According to LDA, the (101) Rb2PdI6 surface [I4/m] (12.7 Å thick layer) has a calculated VBM–CBM gap of 0.24 eV.
At the PBEsol level, the (10-10) In3P2As surface [P6_3mc] (3.6 Å thick layer) shows a calculated VBM–CBM gap of 1.55 eV.
At the PBEsol+DMFT level, the (001) IrCo surface [I4_1/amd] (9.3 Å thick layer) shows a calculated VBM–CBM gap of 0.00 eV.
At the r²SCAN level, the (11-20) Cs4HgP2 surface [R-3m] (6.1 Å thick layer) shows a calculated VBM–CBM gap of 0.70 eV.
At the r²SCAN level, MoCo2Pt [I-4m2] shows a calculated VBM–CBM gap of 0.00 eV.
At the r²SCAN level, the (010) LaN2 surface [C2/c] (4.1 Å thick layer) shows a calculated VBM–CBM gap of 0.00 eV.
At the r2SCAN+SOC level, the (10-10) Zr2TiAl3 surface [P6_3/mmc] (4.7 Å thick layer) shows a calculated VBM–CBM gap of 0.00 eV.
At the HISS level, the (10-11) surface of IrPt3Ni3 [R-3] (11.0 Å film) shows a calculated VBM–CBM gap of 0.00 eV.